Compound  Space group  Method  Volume per atom [A^3/atom]
BiMnO3  Cc  r²SCAN+U  12.4